Calculated properties

tetragonal Ga2 Mg1 Zr1 (P4/mmm)
functional: SOGGA
formation energy: -0.50 eV per atom